{"compound": "Nb_Ru in a-Ru50Ti50", "system": "sample mean, one value per site", "method": "DFT (r2SCAN)", "remark": "a learned potential made the glass", "atoms-in-molecules (AIM) charge on Nb [e]": 0.21, "atomic volume of Nb from Bader analysis [Å³]": 17.5, "magnetic moment per Nb atom [μ_B]": 0, "distance from Nb to its nearest neighbor [Å]": 2.52}
{"compound": "monoclinic zirconium oxide", "system": "defect pair of a missing O atom and a Cl atom occupying an O lattice site, 0 charge state, spin-1/2, at O sites with 3 and 3 Zr neighbors at average distances of 2.09 and 2.09 Å respectively, near-C1 symmetry", "method": "DD-PBE0 on HSE06 geometries", "sum of Cl atomic spin populations [electrons]": 0.03, "sum of O atomic spin populations [electrons]": 0.26, "sum of Zr atomic spin populations [electrons]": 0.71}
{"compound": "S-site Si in free-standing 1T-PtS2 single layer", "method": "r2SCAN+rVV10", "remark": "the same atoms are lower as another defect; not checked against measurements", "formation energy when neutral (from diamond-structure Si and α-S) [eV]": 1.45}
{"compound": "initially bare ZrN(100) after substitution of 4.8 N/nm² by O", "system": "0.84 nm² surface cell", "method": "r2SCAN+rVV10", "remark": "from a provisional projection", "avg. ICOHP (Zr–N back bonds, intact), before modification, surface Zr binding 2 added O [eV]": -3.75, "bond-averaged ICOHP for intact back bonds from surface Zr with 2 added O to neighboring N, after modification [eV]": -3.99}
{"compound": "Co(CH2CHCH2)(CO)3(ads) on CoSi2(111) (Si-term., 5.4 CH3/nm² preadsorbed)", "system": "surface cell area 1.49 nm²", "method": "rev-vdW-DF2", "remark": "the surface itself rearranges", "longest C–C bond in the adsorbed species [Å]": 1.50, "maximum C-O bond length within the adsorbate [Å]": 1.30}
{"compound": "amorphous Ga-Zn-O with Ga:Zn = 2:1", "system": "Ga atom (with a share of the trapped electrons; neighbours O at 1.89, 1.90 and 2.06 Å; nearest metal Ga at 2.43 Å; 1.8 Å from the defect) at an O vacancy (charge 0; the missing O was bonded to 3 Ga; nearest metals Ga at 1.3 Å, Ga at 1.8 Å, Ga at 2.9 Å, Zn at 3.4 Å and Ga at 3.5 Å)", "method": "HSE06 on r2SCAN geometries", "remark": "such values missed their lab check; a learned potential made the glass; includes a lasting rearrangement of the glass", "⁷¹Ga quadrupole coupling constant (C_Q) [MHz]": 31.8, "ηQ": 0.85}
{"compound": "amorphous In-Ga-O with In:Ga = 1:1", "system": "O atom (neighbours Ga at 1.86 Å (which has 4 O), In at 2.19 Å (5 O), In at 2.21 Å (6 O), In at 2.45 Å (6 O); 2.72 Å from the defect) at interstitial H (charge -1; as H on metal; nearest metals In at 1.8 Å, In at 2.1 Å, In at 3.1 Å, Ga at 3.3 Å and Ga at 3.3 Å)", "method": "HSE06 ΔSCF on r2SCAN geometries", "remark": "not checked against measurements; a learned potential made the glass; usually not the lowest form at this charge; includes a lasting rearrangement of the glass; without the cell's charged background, about 0.2 eV higher per unit of positive charge", "O 1s XPS binding energy shift vs. the mean over O atoms in the defect-free film [eV]": -0.04}
{"compound": "α-cristobalite SiO2(101) with 4.9 single silanols per nm²", "system": "band of the O-H stretch of weakly hydrogen-bonded OH bonded to Si (the lower in wavenumber of 2 such; one mode per cell) at the reacting site before the step Mg-O-H* + Hf(NMe2)4 → Mg-O-Hf(NMe2)3* + HNMe2 (earlier: MgCp2 binds at O-H and loses Cp as CpH, then H2O replaces the grafted group's Cp with OH, releasing CpH), 1.6 nm² cell", "method": "DFT (PBEsol)", "remark": "other bonds also changed, which the equation doesn't show", "⟨d⟩ of the stretching bonds [Å]": 0.988}
{"compound": "O2 on Ru(0001) with 3.1 Me-amd nm⁻² preadsorbed", "system": "1.59 nm² cell, Me-amd: N,N'-dimethylacetamidinate", "method": "rev-vdW-DF2", "remark": "this method missed its lab check on clean surfaces", "chemisorption or physisorption energy (negative if bound) [eV]": -2.57}
{"compound": "O-vacancy defect close to the Al2O3-on-InP(001) interface (InP termination: In)", "system": "5.8 Å into the amorphous Al2O3 from interface 2, the lower cation-terminated (001) face of InP against Al2O3, at a site bonded to 3 Al", "method": "TASK", "remark": "one site in one model; the same calculation in HSE06 missed its lab check", "trap energy ET − EV for the +1/0 transition, with respect to the InP valence band [eV]": 1.25}
{"compound": "interstitial H atom in the vicinity of the a-La2O3/a-SiO2 interface", "system": "host a-SiO2, depth from interface 1: 2.4 Å, bonded neighbors: 1 O at q = +1, 1 Si at q = -1", "method": "DFT (r2SCAN)", "remark": "one site in one model; a metastable level in HSE06; includes a wider rearrangement of the stack; not converged with the cell's size; the same calculation in HSE06 missed its lab check", "0/-1 trap level above the valence band edge of amorphous La2O3 [eV]": 1.01}
{"compound": "iridium", "space_group": "Fm-3m, #225", "system": "decohesion at a (111) layer of aluminum atoms substituting for iridium, 3.91 Al atoms/nm² (1 per 4 primitive surface cells), charge-neutral supercell, cleaved between atomic layers 2.22 Å apart, Al on the relaxed cleavage surface", "method": "DFT (r2SCAN)", "work function (of the face with Al) [eV]": 5.29}
{"compound": "aqueous oxidation of the Si-Ge bond of SiH2-Ge on an edge of a ten-atom cage cut from silicon and capped with H, as on a (100) face, with Si elsewhere (a cluster model of SiGe) by H2O2", "system": "3 more waters included explicitly, 1 mol dm⁻³ etchant, oxidation proceeds stepwise", "method": "LC-ωPBE-D3(BJ)/SMD//B3LYP-D4", "remark": "this method missed its lab check; ωB97M-V's barriers for Ge and SiGe are far above those from measured etch rates", "Gibbs free energy of activation ΔG‡ at 25 °C for the greatest climb from the reactants or any previously reached minimum [kJ mol⁻¹]": 130.1, "log10 of the per-bond transition state theory rate in s⁻¹ at 25 °C in 1 M etchant": -10.0}
{"compound": "amorphous InGaZnO4 of low density (5.24 g/cm³)", "system": "O atom (neighbours Ga at 1.79 Å (which has 4 O), Zn at 1.87 Å (4 O), In at 2.15 Å (5 O)), defect-free, quenched sample 6, 1 eV broadening, energy scale calibrated to ZnO's measured peak", "method": "r2SCAN with half a core hole", "remark": "not checked against measurements; a learned potential made the glass", "O K-edge absorption intensity at the top of peak 1 of 2 (as a cross section) [Mb]": 1.16, "σ_abs at O K-edge peak 2 of 2 [Mb]": 0.59}
{"compound": "Ru atom dissolved interstitially in amorphous TiSi2O6", "system": "net charge -1, Fermi energy at midgap, cell average over ground-state sites", "method": "HSE06 on r2SCAN geometries", "remark": "not checked against measurements; a learned potential made the glass", "dissolution energy with respect to a free Ru atom [eV]": -0.08}
{"compound": "atomic N adsorbed on hydroxylated MgO(111), with 13.1 bridging OH per nm²", "system": "θ = 1.09 nm⁻²", "method": "r2SCAN+rVV10", "remark": "at best metastable, as a reacted form is lower in r2SCAN+rVV10", "deformation energy of the substrate [eV]": 0.00, "adsorbate-slab interaction energy, excluding deformation energies [eV]": -0.11, "change in nonlocal dispersion energy on adsorption [eV]": -0.06, "ΔZPE of adsorption [eV]": 0.01}
{"compound": "h-BN (monolayer, free-standing), defect: Fe_B", "method": "hybrid DFT (HSE06)", "remark": "such sites, shapes and spins missed their lab check", "distance from Fe to the nearest N atom, charge state q = -1 [Å]": 1.88, "Bader charge of the Fe atom in charge state -1 [e]": 1.18}
{"compound": "Sc2O3 in the amorphous state", "system": "one H2 molecule, at one cell's bottleneck, in a ring of 4 Sc and 4 O atoms, centred 1.71 Å from the nearest atom of the undisturbed glass, closest contact H to O 1.76 Å, at the transition state", "method": "r2SCAN+rVV10", "remark": "a learned potential made the glass; for the intact gas, which may also react with the glass", "Bader charge q_mol of the molecule [e]": -0.06, "internuclear distance of the molecule's bond [Å]": 0.756, "maximum atomic displacement of the glass [Å]": 0.41, "deformation energy of the glass [eV]": 0.48}
{"compound": "diamond cubic elemental silicon", "system": "defect pair of a S substitutional and an As substitutional, charge 0, spin 1/2, about Cs symmetry, nucleus: Si with 1 S at 2.28 Å and 3 Si at 2.33 to 2.36 Å, 3.95 Å from the atom with the most spin", "method": "r2SCAN on HSE06 geometries", "remark": "the cell is far too small for this state", "site spin magnetisation (Voronoi-cell integration) [electrons]": 0.080}
{"compound": "In2O3 in the amorphous state", "system": "hydroxyl's O at interstitial H (charge +1)", "method": "r2SCAN with a full core hole", "remark": "such values missed their lab check; a learned potential made the glass; some sites aren't minima in HSE06; some sites include a lasting rearrangement of the glass", "O K-edge onset shift relative to the same atom without the defect, averaged over 29 sites [eV]": 2.10, "shift in the O K-edge onset energy relative to the same atom in the defect-free structure, lowest value among 29 sites [eV]": 1.42, "displacement of the oxygen K-edge absorption threshold energy from the same atom's defect-free value, maximum over 29 sites [eV]": 2.60, "standard deviation (1σ) of the O K-edge absorption onset shift over 29 sites [eV]": 0.29, "averaged shift in the absorption threshold energy of the O K edge relative to the same atom without the defect, 6 sites bonded to 2 In [eV]": 1.94, "averaged shift in the absorption threshold energy of the O K edge relative to the same atom without the defect, 22 sites bonded to 3 In [eV]": 2.14}
{"compound": "As(H2PO4)2(OH)4⁻ (aq)", "system": "octahedral, singlet, ligand bound by 2 phosphoryl O, protonated at phosphoryl O ×4; ligand, in any protonation state: phosphate", "method": "B3LYP-D4/C-PCM with no outer waters", "shortest interatomic distance from As to the ligand's phosphoryl O [Å]": 1.870, "longest ligand As–O(phosphoryl) bond distance [Å]": 1.943, "d_min(As–OH) [Å]": 1.805, "largest As–O(hydroxido) bond distance [Å]": 1.854}
{"compound": "aqueous-phase hydrolysis of the Si-O linkage by water in the Si(OH)2F-OSiH3 cluster representing SiO2", "system": "1 additional explicit water molecule(s), neat water, associative pathway", "method": "r2SCAN-D4/SMD//B3LYP-D4", "remark": "this method missed its lab check", "Gibbs free energy of activation ΔG‡ at 25 °C for the greatest climb from the reactants or any previously reached minimum [kJ mol⁻¹]": 69.3, "decadic logarithm of the Eyring–Polanyi rate per bond in s⁻¹ at 25 °C in neat water": 0.7}
{"compound": "clean InAs(110) surface", "system": "reaction H2S(g) → SH* + H* (dissociative adsorption; SH goes to the In atom and H to the As atom) at two bonded surface atoms (bare In and bare As), 1.57 nm² surface cell", "method": "RPBE//r2SCAN+rVV10", "remark": "r2SCAN+rVV10 missed its lab check on barriers", "activation barrier relative to the adsorbed state [eV]": 0.95, "ΔETS with reactants at infinite separation as reference [eV]": 0.70, "backward reaction barrier [eV]": 0.99}
{"compound": "one H atom on free-standing graphene with a divacancy whose 4 rim atoms are replaced by N and O in turn", "method": "RPBE-D3(0) on r2SCAN+rVV10 geometries", "remark": "barely checked against measurements", "binding energy at the most stable site (relative to the free atom, positive if bound) [eV]": 3.00, "E(adsorbed) − E(sheet) − ½E(H2), deepest site [eV]": -0.71, "energy of the most stable site referenced to the pristine-sheet adatom [eV]": -2.17}